Computed values

Calculations on gaseous WO2Br2⁺ (doublet, cation of: dibromodioxotungsten) with ωB97X-D3(BJ) yield a highest Hirshfeld spin population among the oxygen atoms of 0.84 and a Hirshfeld spin population ρ$_{spin}$ of each Br of 0.00.
With ωB97X-D3(BJ), we obtain for gaseous ReO3F⁺ (doublet, cation of: fluorotrioxorhenium) a highest Hirshfeld spin population among the oxygen atoms of 0.88 and a Hirshfeld ρ$_{s}$(F) of -0.01.
With ωB97X-D3(BJ), we obtain for gaseous TaO2F⁺ (doublet, cation of: fluorodioxotantalum) a highest Hirshfeld spin population among the oxygen atoms of 0.84 and a Hirshfeld ρ$_{s}$(F) of -0.01.
Calculations on gaseous PO2H⁺ (doublet, cation of: hydridodioxophosphorus) with ωB97X-D3(BJ) yield a highest Hirshfeld spin population among the oxygen atoms of 0.88 and a Hirshfeld ρ$_{s}$(H) of 0.02.
With ωB97X-D3(BJ), we obtain for gaseous WO2Cl2⁺ (doublet, cation of: dichlorodioxotungsten) a highest Hirshfeld spin population among the oxygen atoms of 0.84 and a Hirshfeld spin population ρ$_{spin}$ of each Cl of -0.01.